1. TlAg<sub>3</sub>TiTe<sub>4</sub> (P-43m, #215): r²SCAN+rVV10 EFG V<sub>zz</sub> (Tl) 0.00 ×10²¹ V/m², EFG V<sub>zz</sub> (Ag) -2.91 ×10²¹ V/m², quadrupole asymmetry parameter for silver 0.00, EFG V<sub>zz</sub> (Ti) 0.00 ×10²¹ V/m², EFG V<sub>zz</sub> (Te) -4.90 ×10²¹ V/m², quadrupole asymmetry parameter for tellurium 0.00
2. ErNiIn (P-62m, #189): r²SCAN real part of the dielectric constant at a wavelength of 633 nm 1.7, Im(ε) at 633 nm 18
3. Sr2Cr2O7 (P-1): HSE06 largest unsigned sphere-projected magnetic moment among chromium sites 0.77 Bohr magnetons
4. Sr3AsBrCl2 (P4/mmm): r²SCAN+rVV10 arsenic 4s occupation number per atom 1.8, As 4s-band center vs. VBM (occupied states) -9.02 eV, arsenic 4p occupation number per atom 5.1, As 4p-band center vs. VBM (occupied states) -0.93 eV, bromine 4p occupation number per atom 5.8, Br 4p-band center vs. VBM (occupied states) -4.13 eV
5. lanthanum aluminate (LaAlO<sub>3</sub>) (Imma, #74): r²SCAN lanthanum 5d occupation number per atom 1.1, La 5d-band center vs. VBM (occupied states) -2.57 eV, lanthanum 4f occupation number per atom 0.2, La 4f-band center vs. VBM (occupied states) -1.61 eV, aluminum 3p occupation number per atom 0.6, Al 3p-band center vs. VBM (occupied states) -3.89 eV
6. Cs2AgCrCl6 (P-3m1): HSE06 largest unsigned sphere-projected magnetic moment among chromium sites 2.79 Bohr magnetons
7. NaCu(IO<sub>3</sub>)<sub>3</sub> (P-1, #2): r²SCAN computed direct gap E<sub>g</sub>^dir 1.45 eV, computed E<sub>g</sub> (with SOC) 1.16 eV
8. LaMg<sub>4</sub>Sn<sub>2</sub> (P4<sub>2</sub>/mnm, #136): r²SCAN lightness in the CIE L*a*b* color space 80, CIELAB a* (+ red, − green) 3, b* value 0.00, chroma (C*<sub>ab</sub>) 3